Calculated properties

ZrB2 (space group P6/mmm), dissolved Li, rich limits set by the pure elements or spontaneous vacancies, ignoring other compounds by PBEsol on r2SCAN geometries (remark: the same calculation in r2SCAN missed its lab check; may not be converged with the cell's size; this route is in doubt) => equilibrium activation energy Q for diffusion via Zr vacancies in the Zr-rich limit, measured from its lowest-energy site 10.77 eV, equilibrium E_a for Zr-vacancy-assisted diffusion from the ground-state site, B-rich 7.53 eV